r2SCAN predicts that Sr2NdMn2O7 (I4/mmm) has an E_form of -2.9 eV/atom. r2SCAN predicts that NaSi (C2/c) has an E_form of -0.1 eV/atom. r2SCAN gives Ba₂Mg(CO₃)₃ (P31c) an E_form of -2.4 eV/atom. r2SCAN predicts that Zr₂Ni₁₂P₇ (P6̄) has an E_form of -0.8 eV/atom. LAK gives SrBe₂P₂ (P3̄m1) an E_form of -0.7 eV/atom. r2SCAN+rVV10 predicts that Sn3Se4 (Pbam) has an E_form of -0.4 eV/atom. r2SCAN gives Na2H(BH4) (Cm) an E_form of -0.3 eV/atom. r2SCAN gives ZrWO₄ (I4₁/amd) an E_form of -2.7 eV/atom. r2SCAN gives CaNi₄As₃ (Pnma) an E_form of -0.5 eV/atom. r2SCAN+rVV10 gives CaB2C6 (P6/mmm) an E_form of -0.2 eV/atom. r2SCAN+U predicts that BaV₄O₉ (P2/c) has an E_form of -2.7 eV/atom. r2SCAN gives TlNbO4 (P2/c) an E_form of -2.0 eV/atom. rev-vdW-DF2 predicts that Bi₃InS₆ (R3m) has an E_form of -0.4 eV/atom. r2SCAN+U gives alpha-cobalt(II) metavanadate an E_form of -2.1 eV/atom. r2SCAN+U predicts that Pb₂V₃O₉ (Cc) has an E_form of -2.2 eV/atom. r2SCAN+rVV10 gives Cu2HgSiSe2S2 (C2) an E_form of -0.4 eV/atom. r2SCAN predicts that TlCrTe2 (P-3m1) has an E_form of -0.4 eV/atom. r2SCAN gives Mn3NiP2 (Pmc21) an E_form of -0.6 eV/atom. r2SCAN predicts that Co₂Ga (Cmcm) has an E_form of 0.0 eV/atom. r2SCAN predicts that Ca₃Al₃SbSi₂O₁₄ (P321) has an E_form of -3.1 eV/atom. r2SCAN predicts that Ce₆Mg₂₃Si (Fm3̄m) has an E_form of -0.1 eV/atom. r2SCAN+rVV10 gives Na₂Sn₂S₃ (P1̄) (no spin) an E_form of -0.8 eV/atom. r2SCAN gives KTi12Se16 (P-1) an E_form of -1.4 eV/atom. r2SCAN predicts that NaCaBN₂ (I4̄m2) has an E_form of -1.0 eV/atom. r2SCAN gives Li₂GeTe₃ (Cc) an E_form of -0.6 eV/atom. r2SCAN predicts that V₃Ru₄Si (P4/mmm) has an E_form of -0.5 eV/atom. r2SCAN gives Mg3(BO3)2 (Pnnm) an E_form of -2.9 eV/atom. r2SCAN+rVV10 predicts that CaPbTe₂ (P4/mmm) has an E_form of -1.2 eV/atom. r2SCAN gives Fe₂B₇ (Pbam) an E_form of -0.1 eV/atom. r2SCAN gives Ca₂NiSi (Amm2) an E_form of -0.4 eV/atom. r2SCAN predicts that cadmium oxyorthosilicate (Cd₃SiO₅) (P4/nmm) has an E_form of -1.9 eV/atom. r2SCAN+rVV10 predicts that tetradymite-type Sb₂Te₂Se has an E_form of -0.2 eV/atom.